First-principles data

DFT-r2SCAN predicts that a Si dangling bond (backed by two Ge and one Si) with N in place of the Si near the interface of HfO2/SiO2 on Si0.75Ge0.25(001) strained to Si (0.6 Å into the Si0.75Ge0.25 from interface 4, the lower (001) face of Si0.75Ge0.25 against SiO2) (remark: one site in one model; not checked against measurements) has a passivation reaction energy (negative if exothermic) exchanging atoms with N2 molecules and Si (Fermi level at mid-gap of Si0.75Ge0.25) of -0.48 eV.
PBE0-D3(BJ)//ωB97X-D3(BJ) gives the gas-phase dissociative electron attachment e⁻ + Si2H5(NiPr2) → SiH3SiH2NCH(CH3)2 + iPr⁻ (parent molecule: (diisopropylamino)disilane) (remark: not checked against measurements) a reaction threshold energy from thermochemistry at 0 K of 3.65 eV.
LAK predicts that O interstitial in an Mo(110)/amorphous Al₂O₃/Mo(110) stack (8.8 Å from the electrode surface plane at interface 1, inside amorphous Al₂O₃, 8.9×10¹³ cm⁻²) (remark: one site in one model; includes another atom's leaving its site) has a q at E_F of the electrode of -2 e.
transition-state theory on r2SCAN+rVV10 gives the reaction B-O + NH3 → B-NH2 + H-O of one molecule with one B-O bond in BPSG with an atomic ratio B:P:Si = 3:2:14 (modeled as Si₂₈B₆P₄O₇₅) (for cleavage of an individual 1.37 Å B–O bond chosen for a low-lying transition state, target B bearing 3 O, departing O shared by 1 B and 1 Si, bridging angle 144°) (remark: not checked against measurements; the glass is a bond-switching model; other bonds change too; the highest of 3 saddles; rough, as the saddle's unstable mode wasn't resolved; no tunnelling or back reaction) a log₁₀ A (pre-exponential factor A in s⁻¹, with zero-point correction, 900 °C) of 12.8.
harmonic transition-state theory on r2SCAN+rVV10//rev-vdW-DF2 gives the reaction NbH2Cp2* → NbH2(Cp)* + (Cp)* on Si-terminated NbSi2(10-12) (remark: the same calculation in rev-vdW-DF2 missed its lab check on barriers; the surface itself rearranges; a much lower path may exist; the saddle is mainly another motion than the bond's breaking) a log10 of the reverse rate constant in s⁻¹ at 300 °C, per site at unit coverages of -12.5.
r2SCAN+rVV10 gives MoF6 adsorbed on bare W(110) (1.13 nm² cell) a Δμ_z of the cell on adsorption, with z along the outward normal and positive meaning positive end outward of -0.63 e Å, a ΔWF upon adsorption of 1.02 eV, a zero-point energy correction to the adsorption energy of -0.02 eV and a harmonic adsorption entropy at 250 °C and 1 bar of -160 J/(mol K).
r2SCAN+rVV10 predicts that polar orthorhombic (Pca21) ZrO₂ with Ba on 3.12% of the cation sites and compensating vacancies on 1.56% of the O sites (film orientation (111), biaxial strain +2%, one Zr₃₁BaO₆₃ SQS, switching path: uniform, polar ↔ spacer layer swap) has a transition-state volume per cation of 34.80 Å³ and a theoretical electronic band gap (at the transition state) of 4.2 eV.
DFT-r2SCAN gives mode I cleavage on (311) in CaF₂ (Fm3̄m) (fluorite phase, two F-terminated corrugated cleavage surfaces that interdigitate by 0.82 Å) (remark: this cut was chosen for its relaxed work, and a flat one may break fewer bonds) a cohesive stress at a rigid separation of 0.15 Å of 8.48 GPa, a cohesive stress at a rigid separation of 0.3 Å of 12.8 GPa, a cohesive stress at a rigid separation of 0.45 Å of 14.6 GPa, a cohesive stress at a rigid separation of 0.53 Å of 14.8 GPa, a cohesive stress at a rigid separation of 0.6 Å of 14.7 GPa and a cohesive stress at a rigid separation of 0.8 Å of 13.7 GPa.